Within r2SCAN+rVV10 shifted to the HSE06 gap, Rb3SiTe3 [C2/m] is found to have a refractive index at 589 nm (at 51° from c) of 2.27, a refractive index at 589 nm (along b) of 2.37 and a refractive index at 589 nm (at 25° from a) of 2.39.
Sr8MgMn6O20 [P1] was studied in r2SCAN+U shifted to the HSE06 gap, where its refractive index at 589 nm (at 5° from b) equals 2.17, its refractive index at 589 nm (at 34° from a) equals 2.19 and its refractive index at 589 nm (at 22° from c) equals 2.27.
strontium lutetium chromium oxide (Sr2LuCrO6) [C2/m] was studied in r2SCAN+U shifted to the HSE06 gap, where its refractive index at 589 nm (along b) equals 2.48, its refractive index at 589 nm (at 20° from c) equals 2.57 and its refractive index at 589 nm (at 56° from a) equals 2.78.
Within r2SCAN+rVV10 shifted to the HSE06 gap, NiCsPS4 [I4/mcm] is found to have a refractive index at 589 nm (across c) of 1.88 and a refractive index at 589 nm (along c) of 2.26.
Sr2PbBiP [P21/m] was studied in r2SCAN+rVV10 shifted to the HSE06 gap, where its refractive index at 589 nm (along b) equals 2.31, its refractive index at 589 nm (along c) equals 3.86 and its refractive index at 589 nm (perpendicular to the bc plane) equals 4.39.
MnSiN2 [Pna21] was studied in r2SCAN shifted to the HSE06 gap, where its refractive index at 589 nm (along a) equals 2.29, its refractive index at 589 nm (along b) equals 2.27 and its refractive index at 589 nm (along c) equals 2.29.
Within r2SCAN shifted to the HSE06 gap + spin-orbit coupling, cesium bismuth magnesium iodide (CsBiMgI6) [P312] is found to have a refractive index at 589 nm (across c) of 2.48 and a refractive index at 589 nm (along c) of 2.30.
intermetallic K2LiInBi2 [Ibam] was studied in r2SCAN+rVV10 shifted to the HSE06 gap, where its refractive index at 589 nm (along a) equals 3.29, its refractive index at 589 nm (along b) equals 3.63 and its refractive index at 589 nm (along c) equals 3.56.
Within r2SCAN shifted to the HSE06 gap, Na3EuP2O8 [C2/m] is found to have a refractive index at 589 nm (at 14° from c) of 1.65, a refractive index at 589 nm (at 10° from b) of 1.65 and a refractive index at 589 nm (at 14° from a) of 1.76.
LiRb2PS4 [P-1] was studied in r2SCAN+rVV10 shifted to the HSE06 gap, where its refractive index at 589 nm (at 30° from b) equals 2.01, its refractive index at 589 nm (at 40° from c) equals 2.01 and its refractive index at 589 nm (at 55° from a) equals 2.02.
lithium scandium ruthenium oxide (LiSc2RuO6) [P2_1/c] was studied in r2SCAN shifted to the HSE06 gap, where its refractive index at 589 nm (at 21° from c) equals 2.47, its refractive index at 589 nm (along b) equals 2.52 and its refractive index at 589 nm (at 52° from a) equals 2.58.
sodium uranium chloride (NaUCl5) [C2/c] was studied in r2SCAN+U shifted to the HSE06 gap, where its refractive index at 589 nm (at 5° from c) equals 1.67, its refractive index at 589 nm (along b) equals 1.73 and its refractive index at 589 nm (nearly perpendicular to the bc plane) equals 1.74.
Within r2SCAN+U shifted to the HSE06 gap, magnesium manganese vanadium oxide (MgMnV2O6) [Cm] is found to have a refractive index at 589 nm (nearly perpendicular to the ac plane) of 1.81, a refractive index at 589 nm (at 4° from c) of 1.90 and a refractive index at 589 nm (nearly perpendicular to the bc plane) of 2.09.
LiGe2VO6 [P2_1/c] was studied in r2SCAN+U shifted to the HSE06 gap, where its refractive index at 589 nm (nearly perpendicular to the ab plane) equals 1.81, its refractive index at 589 nm (along b) equals 1.87 and its refractive index at 589 nm (at 10° from a) equals 1.88.
calcium titanium osmium oxide (CaTiOsO6) [C2] was studied in r2SCAN shifted to the HSE06 gap, where its refractive index at 589 nm (at 43° from a) equals 1.98, its refractive index at 589 nm (along b) equals 2.05 and its refractive index at 589 nm (at 16° from c) equals 2.68.
Within r2SCAN+U shifted to the HSE06 gap, CrSbO4 [I-4m2] is found to have a refractive index at 589 nm (across c) of 2.06 and a refractive index at 589 nm (along c) of 2.05.
CuSCN [P6_3mc] was studied in r2SCAN shifted to the HSE06 gap, where its refractive index at 589 nm (across c) equals 1.97 and its refractive index at 589 nm (along c) equals 2.68.
Within r2SCAN shifted to the HSE06 gap, potassium sodium tin fluoride (KNaSn2F6) [R3] is found to have a refractive index at 589 nm (across c) of 1.65 and a refractive index at 589 nm (along c) of 1.62.
Within r2SCAN shifted to the HSE06 gap, K3Ta3O12B2 [P-62m] is found to have a refractive index at 589 nm (across c) of 1.94 and a refractive index at 589 nm (along c) of 1.97.
Within r2SCAN+U shifted to the HSE06 gap, magnesium manganese tungsten oxide (Mg2MnWO6) [P2_1/c] is found to have a refractive index at 589 nm (nearly perpendicular to the ab plane) of 2.22, a refractive index at 589 nm (at 9° from a) of 2.32 and a refractive index at 589 nm (along b) of 2.34.
copper manganese iridium oxide (CuMnIrO6) [C2/c] was studied in r2SCAN+U shifted to the HSE06 gap, where its refractive index at 589 nm (at 19° from c) equals 3.68, its refractive index at 589 nm (along b) equals 4.63 and its refractive index at 589 nm (at 17° from a) equals 4.18.
La3SbO7 [P-1] was studied in r2SCAN shifted to the HSE06 gap, where its refractive index at 589 nm (at 26° from b) equals 2.00, its refractive index at 589 nm (at 15° from a) equals 2.01 and its refractive index at 589 nm (at 16° from c) equals 2.01.
francium lanthanum silver sulfide (FrLa2AgS4) [Cmcm] was studied in r2SCAN+rVV10 shifted to the HSE06 gap, where its refractive index at 589 nm (along a) equals 2.50, its refractive index at 589 nm (along b) equals 2.42 and its refractive index at 589 nm (along c) equals 2.51.
Within r2SCAN+rVV10 shifted to the HSE06 gap, Fr4RuO4 [I4/m] is found to have a refractive index at 589 nm (across c) of 2.27 and a refractive index at 589 nm (along c) of 2.01.